According to MACE-MPA-0 (machine-learned potential), monoclinic ScYGe2O7 (C2) has a mean atomic volume of 13.5 Å3/atom.

At the GGA-PBEsol level, orthorhombic Al6PAs5 (C222) (+1.5% biaxial strain in the (001) plane) shows a mean atomic volume of 22.8 Å3/atom.

At the rVV10 level, trigonal ordered CrS1.5Se0.5 (P3m1) (at 4 GPa) shows a mean atomic volume of 16.3 Å3/atom.

At the PBEsol0 level, monoclinic Sr4BaN2Te2 (C2/m) shows a mean atomic volume of 30.6 Å3/atom.

At the revTPSS level, tetragonal ZnIr2Ca2Si (P4mm) shows a mean atomic volume of 20.2 Å3/atom.

According to PET-MAD-S 1.6 (machine-learned potential), stannite-type ZnCu2GeTe4 has a mean atomic volume of 27.3 Å3/atom.

At the GGA-PBEsol level, tetragonal ScY2AgC (P4/mmm) shows a mean atomic volume of 21.0 Å3/atom.

At the r²SCAN level, orthorhombic ordered Ga0.75Al0.25P0.5As0.5 (Pmm2) (at 0.5 GPa) shows a mean atomic volume of 21.4 Å3/atom.

At the r²SCAN level, cubic In2Ge2S7 (Fd-3m) shows a mean atomic volume of 20.5 Å3/atom.

At the r2SCAN+rVV10 level, trigonal Mo3S4Se2 (P3m1) shows a mean atomic volume of 18.8 Å3/atom.

At the r²SCAN level, tetragonal AuNiSr2N (P4/mmm) shows a mean atomic volume of 20.7 Å3/atom.

At the r2SCAN+SOC level, monoclinic CuMgAgSe2 (P2/c) shows a mean atomic volume of 22.3 Å3/atom.

According to SCAN, rhombohedral BiCsS2 (R3m) has a mean atomic volume of 30.6 Å3/atom.

At the r²SCAN level, chalcopyrite SnBeP2 shows a mean atomic volume of 19.9 Å3/atom.

According to r²SCAN, tetragonal MgRb2Cl2Br2 (I4/mmm) has a mean atomic volume of 30.8 Å3/atom.

At the r²SCAN level, Ga3AlN3As (P3m1) shows a mean atomic volume of 13.5 Å3/atom.

According to GGA-PBEsol, KHBrI (Pm) has a mean atomic volume of 37.2 Å3/atom.

At the GGA-PBEsol level, rhombohedral LuNaPo2 (R-3m) (+2.4% uniaxial strain along [11-20]) shows a mean atomic volume of 32.4 Å3/atom.

At the SCAN+rVV10 level, tetragonal Fe2CaSi2 (I4/mmm) (-1% uniaxial strain along [100]) shows a mean atomic volume of 15.2 Å3/atom.

At the Stillinger-Weber (force field) level, CdZn2S3 (I-4m2) (-1.5% biaxial strain in the (001) plane) shows a mean atomic volume of 21.0 Å3/atom.

At the Stillinger-Weber (force field) level, monoclinic Hg2Zn3CdS5Se (Cm) shows a mean atomic volume of 22.7 Å3/atom.

At the HSE12s+SOC level, orthorhombic Al4Cu3Ru (Cmmm) shows a mean atomic volume of 13.2 Å3/atom.

At the HSE level, tetragonal Cu2PdZn (P4/mmm) shows a mean atomic volume of 13.1 Å3/atom.

At the DFT-LDA level, tetragonal ordered Mg0.4Cd0.2Zn0.4Se (I-4m2) shows a mean atomic volume of 24.5 Å3/atom.